Calculated properties

AlB2-type ZrB2 [P6/mmm] | HSE12s+SOC | calculated VBM–CBM gap: 0.0 eV
Sn3Se2I2 [C2/m] | AM05 | calculated VBM–CBM gap: 0.6 eV
Mg3ZnO4 [Cmmm], at 8 gigapascals | r2SCAN | calculated VBM–CBM gap: 4.5 eV
AgTl2TaO4 [Cm] | TPSSh | calculated VBM–CBM gap: 3.2 eV